Computed values

crystal; space group; method; result
Sr8CoFe7O24; Pm-3m; r²SCAN+U; "Co 3d electron count per atom (filled states) 6.7; occupied Co 3d band center relative to the Fermi level -5.29 eV; Fe 3d electron count per atom (filled states) 5.6; occupied Fe 3d band center relative to the Fermi level -6.05 eV; O 2p electron count per atom (filled states) 5.1; occupied O 2p band center relative to the Fermi level -2.60 eV"
NaAgPuBr₅; C2/c; r²SCAN+U; "Ag 4d electron count per atom (filled states) 9.9; normalized first moment of the occupied Ag 4d projected density of states about the VBM -2.07 eV; Pu 6d electron count per atom (filled states) 1.8; Pu 5f electron count per atom (filled states) 5.3; normalized first moment of the occupied Pu 5f projected density of states about the VBM -0.65 eV; Br 4p electron count per atom (filled states) 5.4"
C30H34O8; C2; r²SCAN+rVV10; "C 2p electron count per atom (filled states) 2.8; normalized first moment of the occupied C 2p projected density of states about the VBM -4.68 eV; H 1s electron count per atom (filled states) 0.7; normalized first moment of the occupied H 1s projected density of states about the VBM -5.04 eV; O 2p electron count per atom (filled states) 4.5; normalized first moment of the occupied O 2p projected density of states about the VBM -3.63 eV"
Ag2PdF4; P21/c; r2SCAN; "Ag 4d electron count per atom (filled states) 9.9; normalized first moment of the occupied Ag 4d projected density of states about the VBM -1.47 eV; Pd 4d electron count per atom (filled states) 8.4; normalized first moment of the occupied Pd 4d projected density of states about the VBM -2.14 eV; F 2p electron count per atom (filled states) 5.6; normalized first moment of the occupied F 2p projected density of states about the VBM -4.59 eV"
Mg₂Mn₃TiS₈; C2/m; r2SCAN; "Mn 3d electron count per atom (filled states) 5.2; occupied Mn 3d band center relative to the Fermi level -3.47 eV; Ti 3d electron count per atom (filled states) 2.5; S 3p electron count per atom (filled states) 5.0; occupied S 3p band center relative to the Fermi level -3.40 eV"
La2VZnN; P4/mmm; r2SCAN; "La 5d electron count per atom (filled states) 2.3; occupied La 5d band center relative to the Fermi level -1.74 eV; La 4f electron count per atom (filled states) 0.2; occupied La 4f band center relative to the Fermi level -1.65 eV; V 3d electron count per atom (filled states) 3.6; occupied V 3d band center relative to the Fermi level -1.65 eV"
ZnGa₆Al; Amm2; r2SCAN; "Al 3p electron count per atom (filled states) 2.0; occupied Al 3p band center relative to the Fermi level -4.33 eV"
Y₃Mg₃CuAg₂; P6̄2m; r2SCAN; "Y 4d electron count per atom (filled states) 2.3; occupied Y 4d band center relative to the Fermi level -1.56 eV; Cu 3d electron count per atom (filled states) 9.8; occupied Cu 3d band center relative to the Fermi level -3.11 eV; Ag 4d electron count per atom (filled states) 9.7; occupied Ag 4d band center relative to the Fermi level -5.38 eV"
Mg₃Pd₄Ga₄; Immm; r2SCAN; "Pd 4d electron count per atom (filled states) 9.4; occupied Pd 4d band center relative to the Fermi level -3.56 eV; Ga 4s electron count per atom (filled states) 1.3; occupied Ga 4s band center relative to the Fermi level -6.23 eV; Ga 4p electron count per atom (filled states) 2.3; occupied Ga 4p band center relative to the Fermi level -3.38 eV"
Ba₂Pd₅Ge₃; Ibam; r2SCAN; "Ba 5p electron count per atom (filled states) 6.0; occupied Ba 5p band center relative to the Fermi level -13.36 eV; Pd 4d electron count per atom (filled states) 9.4; occupied Pd 4d band center relative to the Fermi level -3.12 eV; Ge 4s electron count per atom (filled states) 1.6; occupied Ge 4s band center relative to the Fermi level -8.67 eV"
CaTiIr₂Al; I4̄m2; r2SCAN; "Ti 3d electron count per atom (filled states) 2.8; occupied Ti 3d band center relative to the Fermi level -2.39 eV; Ir 5d electron count per atom (filled states) 8.2; occupied Ir 5d band center relative to the Fermi level -2.99 eV; Al 3p electron count per atom (filled states) 2.3; occupied Al 3p band center relative to the Fermi level -3.53 eV"
LaRuZn₂; P2₁/m; r2SCAN; "Zn 3d electron count per atom (filled states) 10; occupied Zn 3d band center relative to the Fermi level -7.11 eV"